the aqueous cleavage of the Al-O bond of [Al(OH)3-OSi(OH)3]⁻ (a cluster model of a silicate of Al) by HF2⁻, 3 further explicit waters, etchant at 1 mol/L, a path on which the metal first binds the new group; r2SCAN-D4/SMD//B3LYP-D4 (remark: this method missed its lab check; the change with temperature is unreliable; continuum solvation is poor at so high a charge; the metal has fewer neighbors than in many solids, so may react far more easily than its film; the metal may hold too few waters; ωB97M-V's barriers on metals are below measured ones; forms with a further bridge, which can be much lower, were left out); lg(k/s⁻¹) per bond from Eyring theory at 80 °C and c(etchant) = 1 mol/L: 5.7